Simulation summary

Na$_{5}$Li (P$\bar{3}$m1) was studied in LAK (remark: doubtful: it includes the strain energy of another functional's geometry), where its mixing energy relative to Li and Na in the Im$\bar{3}$m structure equals 21.67 meV/atom.